Task: estimate the LDA result for In$_{4}$Bi$_{3}$P (#215).
Answer: volume 33.0 Å³/atom

Task: estimate the LC-ωPBE result for Ga4PAs2Sb (I-4) (-1% uniaxial strain along [110]).
Answer: volume 22.2 Å³/atom

Task: estimate the GGA-PBEsol result for CaCu$_{4}$P$_{2}$ (#166) (+1% equibiaxial strain in (0001)) (remark: without LO-TO splitting).
Answer: highest zone-center phonon 295 cm-1

Q: What does r²SCAN give for B1 NaCl (+2.4% equibiaxial strain in (110))?
A: The energy relative to the unstrained cell is 3.265 meV/atom and the mean in-plane stress, positive in tension is 1.271 GPa.